DFT results

Cl replacing Co at the coincident-site interface formed by Si-terminated CoSi₂(111) and N-terminated WC-type TaN(0001), one solute per 0.86 nm² of interface, lattice-matched at 7:12 surface cells with a 10.9° twist, mismatch strain of -2.2% and -2.2% taken up by TaN
functional: GGA-PBEsol
remark: not checked against measurements; an idealized interface, with no sites tried inside the TaN; a lower structure may exist; the clean interface may be only metastable
E_seg at the most stable segregation site, relative to a substitutional site in bulk CoSi₂ (negative if bound): -1.43 eV